Compound	Space group	System	Method	Result
monoclinic As2Se3	P21/c	Nb on As's site, on the 4e site with 3 Se neighbours at a mean 2.43 Å	DD-RSH-CAM	distance between Nb and its nearest neighbor Se in the +2 charge state 2.34 angstrom; magnitude of the Nb displacement from its lattice site for defect charge +2 0.65 angstrom; distance between Nb and its nearest neighbor Se in the +1 charge state 2.43 angstrom; magnitude of the Nb displacement from its lattice site for defect charge +1 0.64 angstrom; distance between Nb and its nearest neighbor Se in the 0 charge state 2.49 angstrom; magnitude of the Nb displacement from its lattice site for defect charge 0 0.50 angstrom
ordered Mg<sub>0.125</sub>Zn<sub>0.875</sub>Se	F-43m, #216	Nb<sub>Mg</sub>, ordered alloy	r2SCAN meta-GGA	distance between Nb and its nearest neighbor Se in the +3 charge state 2.41 angstrom; magnitude of the Nb displacement from its lattice site for defect charge +3 0.03 angstrom; distance between Nb and its nearest neighbor Se in the +2 charge state 2.48 angstrom; magnitude of the Nb displacement from its lattice site for defect charge +2 0.03 angstrom; distance between Nb and its nearest neighbor Se in the +1 charge state 2.54 angstrom; magnitude of the Nb displacement from its lattice site for defect charge +1 0.02 angstrom